Computed values

With r²SCAN, we obtain for a sheet of VZrSe4 a workfunction of 5.75 eV.
Calculations on Ti3Sc4O12 [R-3] with GGA-PBE yield an atomic volume of 10.9 A^3/atom.